First-principles data

LaAu₂Zn₂ [I4/mmm] was studied in r2SCAN-L, where its density of states N(E) averaged over approximately EF ± 0.4 eV equals 0.564 states/eV per atom.